DFT results

| compound | space group | theory | SOC-induced valence-band spin splitting [meV] | valence-band spin-splitting strength α_v [eV Å] | spin-splitting energy ΔE (CB) [meV] | spin-splitting strength α in the conduction band [eV Å] |
|---|---|---|---|---|---|---|
| Ac2NaS6Ta | R-3 | r2SCAN with spin–orbit coupling | 0.00 | 0.00 | 0.00 | 0.00 |
| C26H20B2Br2N4O4 | P-1 | r2SCAN with spin–orbit coupling | 0.00 | 0.00 | 0.00 | 0.00 |